With PBEsol+DMFT at 600 K with a fixed double counting, paramagnetic, we obtain for La12Ni6Ga in Im-3, #204 a band gap of the paramagnetic state from DMFT of 0.0 eV, a DMFT mass enhancement 1/Z of 1.00, a coefficient of the T-linear electronic heat capacity per formula unit in DMFT of 61.0 mJ/(mol K²), a maximum instantaneous local moment along a single axis (DMFT) of 1.00 Bohr magnetons and a largest long-lived local moment along one axis in paramagnetic DMFT of 0.00 Bohr magnetons.